DFT results

[r2SCAN meta-GGA] Bi₃Ba/amorphous HfO₂ interface (remark: a learned potential made the glass): metal work function after separation from the dielectric = 2.38 eV, work of separation W_sep without relaxation = 1.53 J/m²
[r2SCAN+rVV10] tetragonal CaGeN₂(001) covered by cubic TbMg(100) (remark: this method failed a lab check: work of separation): work of separation per unit area = 3.34 J/m²
[r2SCAN+rVV10] cubic Cu(111) covered by cubic PrB₆(111): work of separation per unit area = 2.22 J/m², shortest interatomic distance across the interface = 2.05 angstrom, contact potential difference Φ(PrB₆) − Φ(Cu) = -0.860 eV
[HSE06 + SOC] interface of Cd₀.₅₆₂₅Zn₀.₄₃₇₅Se with Mg₀.₂₅Zn₀.₇₅Se, strained to InP (001): CBO (Mg0.25Zn0.75Se − Cd0.5625Zn0.4375Se) = 0.531 eV, VBO (Cd0.5625Zn0.4375Se − Mg0.25Zn0.75Se) = 0.126 eV, computed band gap E_g of Cd0.5625Zn0.4375Se = 1.68 eV, computed band gap E_g of Mg0.25Zn0.75Se = 2.34 eV
[r2SCAN+rVV10] monoclinic Ga₂O₃(100) covered by cubic Si(100): work of separation per unit area = 1.13 J/m², shortest interatomic distance across the interface = 1.69 angstrom, interfacial dipole energy = 0.402 eV
[r2SCAN+rVV10] orthorhombic Cr₃C(010) covered by cubic RuAl(110): work of separation per unit area = 5.39 J/m², shortest interatomic distance across the interface = 2.21 angstrom, contact potential difference Φ(RuAl) − Φ(Cr₃C) = 0.0873 eV
[r2SCAN+rVV10] monoclinic Al₂O₃(100) covered by cubic Mo(100): shortest interatomic distance across the interface = 2.30 angstrom, interfacial dipole energy = 0.833 eV
[r2SCAN+rVV10] cubic KCl(100) covered by cubic CoSi(100), fit 2 (remark: this method failed a lab check: work of separation): work of separation per unit area = 0.383 J/m²
[r2SCAN meta-GGA] monoclinic MoLu₂O₆ in C2/c, No. 15: W_adh with Ag(001) (DFT, r²SCAN) = 0.19 J/m²
[r2SCAN+rVV10 with HSE06 band edges] hexagonal MoN(10-10) on top of orthorhombic SiSe₂(110) (remark: this method failed a lab check: a barrier's change between two metals on one substrate): n-type Schottky barrier height = 0.305 eV, p-type Schottky barrier height = 2.35 eV
[r2SCAN+rVV10 with HSE06 band edges] vertical BiITe/SnS₂ heterostructure of monolayers (remark: this method failed a lab check: barrier for holes): VBO (SnS₂ − BiITe) = -1.52 eV
[r2SCAN+rVV10] orthorhombic Al₂TiO₅(010) covered by rhombohedral BaTiF₆(01-12): work of separation per unit area = 0.768 J/m², shortest interatomic distance across the interface = 1.87 angstrom, interfacial dipole energy = -1.41 eV